{"compound": "melt-quenched amorphous InGaZnO4 (quench rate 270 K/ps)", "system": "In atom (bonded to 6 O; 3.61 Å from the defect) at interstitial H (charge -1; as H on metal; nearest metals In at 1.8 Å, In at 1.9 Å, In at 2.6 Å, Zn at 3.2 Å and In at 3.6 Å)", "method": "HSE06 on r2SCAN geometries", "remark": "such values missed their lab check, which had only other elements; a learned potential made the glass; usually not the lowest form at this charge", "quadrupole coupling constant C_Q of ¹¹⁵In [MHz]": -99}